SrNiAs (space group P-6m2)
functional: r²SCAN
shortest Ni–As bond length: 2.34 Å
shortest Sr–Ni bond length: 3.26 Å

CaRhZn intermetallic (space group Imma, #74)
functional: r²SCAN
plasma frequency: 3.85 eV
root-mean-square Fermi velocity: 4.66 ×10⁵ m/s
electrical resistivity times electron MFP: 16.7 ×10⁻¹⁶ Ω m²
lowest plasma frequency ωp: 3.06 eV
maximum Drude plasma frequency: 4.20 eV
resistivity–mean free path product along the best axis: 14.5 ×10⁻¹⁶ Ω m²

La6RhIr2Pt intermetallic (space group R3, #146)
functional: r²SCAN
N(EF) including spin-orbit coupling: 0.67 per eV per atom
E_coh (SOC): 5.39 eV per atom

Ce1 Ge1 H1 Zn1 (space group P3m1, #156)
functional: r²SCAN
4s-projected electron count per Ge site in the occupied bands: 1.4
occupied Ge 4s band center relative to the valence band maximum: -8.66 eV
4p-projected electron count per Ge site in the occupied bands: 3.5
occupied Ge 4p band center relative to the valence band maximum: -2.26 eV
1s-projected electron count per H site in the occupied bands: 1.2
occupied H 1s band center relative to the valence band maximum: -4.94 eV

Li3Pm2YTe6 (lithium promethium yttrium telluride) (space group C2/m, #12)
functional: r²SCAN+rVV10
remark: 4f levels left out
hull distance: 0.0 meV atom⁻¹
density: 5.50 g cm⁻³
formation energy E_f calculated with spin–orbit coupling (SOC): -1.517 eV per atom

IrAl3 (space group P63/mmc)
functional: r²SCAN
interband imaginary permittivity ε″ at 0.5 eV: 4.6
interband imaginary permittivity ε″ at 0.75 eV: 7.2
interband imaginary permittivity ε″ at 1 eV: 8.9
interband imaginary permittivity ε″ at 1.25 eV: 7.3
interband imaginary permittivity ε″ at 1.5 eV: 6.5
interband imaginary permittivity ε″ at 2 eV: 9.1

ScRuGe (scandium ruthenium germanide) (space group P-62m, #189)
functional: r²SCAN
elastic constant C11: 291 GPa
elastic constant C12: 107 GPa
elastic constant C13: 114 GPa
elastic constant C33: 201 GPa
elastic constant C44: 113 GPa

Pd2Pt3Au intermetallic (space group C2/m, #12)
functional: r²SCAN
real part of the dielectric constant at a wavelength of 633 nm: -19
imaginary part of the dielectric function at 633 nm: 19

N1 P1 Pu1 Zn1 (space group R-3m, #166)
functional: HSE06
theoretical band-gap energy: 0.00 eV

C14H8Cl2F4Hg2O2 (space group Cc, #9)
functional: r²SCAN+rVV10
2p-projected electron count per O site in the occupied bands: 4.4
occupied O 2p band center relative to the valence band maximum: -3.37 eV
3p-projected electron count per Cl site in the occupied bands: 5.6
occupied Cl 3p band center relative to the valence band maximum: -1.98 eV
2p-projected electron count per F site in the occupied bands: 5.2
occupied F 2p band center relative to the valence band maximum: -5.90 eV

NpBe2Si2 (neptunium beryllium silicide) (space group P4/nmm, #129)
functional: r²SCAN
average Bader volume of Np: 19.8 Å^3
average Bader volume of Be: 3.0 Å^3
average Bader volume of Si: 23.0 Å^3

YPd8Au2 intermetallic (space group C2/m, #12)
functional: r²SCAN
elastic constant C46: 1.2 GPa